Computed values

Mg-Hf codoped zincblende Al<sub>0.75</sub>Sc<sub>0.25</sub>N with 4.17% and 4.17% of the cations replaced, respectively (no applied stress, one SQS realization with cell contents Al<sub>32</sub>Sc<sub>12</sub>Hf<sub>2</sub>Mg<sub>2</sub>N<sub>48</sub>) was studied in r2SCAN (remark: not checked against measurements), where its a-axis lattice parameter equals 4.533 Å.
Zn<sub>0.67</sub>Mg<sub>0.33</sub>O:Sr (16.7 cat%), layered hexagonal structure with the layers fixed flat (no applied stress, one SQS realization with cell contents Zn<sub>24</sub>Mg<sub>16</sub>Sr<sub>8</sub>O<sub>48</sub>) was studied in PBEsol (remark: not checked against measurements), where its a-axis lattice parameter equals 3.571 Å and its c-axis lattice constant equals 4.518 Å.
Within r2SCAN, rocksalt-structured Zn<sub>0.67</sub>Mg<sub>0.33</sub>O with substitutional Ti (4.17% of cation sites) and charge-compensating cation vacancies (4.17% of cation sites) (no applied stress, one SQS realization with cell contents Zn<sub>28</sub>Mg<sub>16</sub>Ti<sub>2</sub>O<sub>48</sub>) (remark: not checked against measurements) is found to have an a-axis lattice parameter of 4.246 Å.
Within r2SCAN+rVV10, rock salt AlN with As on 2.08% of the anion sites (Al<sub>48</sub>N<sub>47</sub>As supercell, zero stress) (remark: not checked against measurements) is found to have an a-axis lattice parameter of 4.067 Å.